CH2C(C)CH2 adsorbed on Ru(0001) by rev-vdW-DF2 -> closest C(ads)–Ru(surf) contact 1.99 Å, maximum C-C bond length within the adsorbate 1.48 Å, max. C-H bond length (adsorbate) 1.10 Å